Calculated properties

| Compound | Space group | System | Functional | Remark | Formation energy [eV/atom] |
|---|---|---|---|---|---|
| Sn2SiGe3 | Imm2 | - | PET-OMAD-S (machine-learned potential) | - | 0.07 |
| monoclinic HfTiSe2Te2 | P2/m, monoclinic | nanosheet, 1-layer slab | MACE-MPA-0 (machine-learned potential) | doubtful: it includes the strain energy of another functional's geometry | -1.01 |
| orthorhombic PbSn3O4 | Pmm2, orthorhombic | - | PBE+D3(BJ) | - | -1.32 |
| monoclinic ordered Hf0.5Zr0.5N | Pm, monoclinic | - | DFT-LDA | doubtful: it includes the strain energy of another functional's geometry | -2.18 |